Calculated properties

Formula  Case  Functional  Total on-site magnetic moment of the departing fragment's atoms at 16.56 fs [Bohr magnetons]  Total on-site magnetic moment of the departing fragment's atoms at 34.43 fs [Bohr magnetons]  Total on-site magnetic moment of the departing fragment's atoms at 55.43 fs [Bohr magnetons]  Total on-site magnetic moment of the departing fragment's atoms at 76.43 fs [Bohr magnetons]  Total on-site magnetic moment of the departing fragment's atoms at 103.42 fs [Bohr magnetons]  Total on-site magnetic moment of the departing fragment's atoms at 133.42 fs [Bohr magnetons]
originally bare monoclinic HfO2(-111) on which O has been replaced by 2 Br at 0.8 per nm²  recoil ejection of HfBr2 from the surface, kick along the outward normal to the group HfBr2 as a whole with ligands that it shared with its neighbours, which has 5 Hf-O and 3 Br-Hf bonds to the surface and whose Hf lies 1.98 Å below the highest atom, 1.31 nm² cell at 0 K, one trajectory after a recoil of 18.18 eV, the departing fragment being the kicked atoms with any ligands that hung on them, less any that have broken away  r2SCAN molecular dynamics  0.00  0.00  0.00  0.00  0.00  0.00